r²SCAN run on amorphous InGaZnO4, O atom (bonded to 3 In and 1 Ga; 2.55 Å from the defect) at interstitial H (charge +1; as a hydroxyl; nearest metals In at 2.4 Å, Zn at 2.5 Å, Zn at 2.6 Å, In at 2.6 Å and Ga at 2.7 Å) (remark: not checked against measurements; a learned potential made the glass; without the cell's charged background, about 0.2 eV higher per unit of positive charge; with the core hole its sign may differ) finished: initial-state O 1s core-level binding energy shift relative to the O average in the defect-free film = -0.36 eV, initial-state chemical shift of the O 1s XPS binding energy from the same atom's defect-free value = 0.05 eV